Calculated properties

OsOF3 [Cmcm], 2D sheet, number of layers: 2 by r2SCAN+D3(BJ) -> cleaving energy 0.48 J m-2